DFT results

* GaSc3O6 in R3, +2% biaxial strain in the (0001) plane: r2SCAN+rVV10 hole eff. mass (directional harmonic avg.) 1.188 m_e
* cubic antiperovskite AsBa$_{3}$N, on the lattice of Ba3NP: GGA-PBEsol average nearest-neighbor distance 2.904 Å, ⟨d$_{NN}$⟩ (As site, 12-fold coordination) 3.792 Å
* InGa3Se3S in P3m1: optB88-vdW electron effective mass m* 0.11 m_e
* O$_{5}$SbTa in C2/m: GGA-PBE (remark: without LO-TO splitting) top zone-centre optical mode 941 cm-1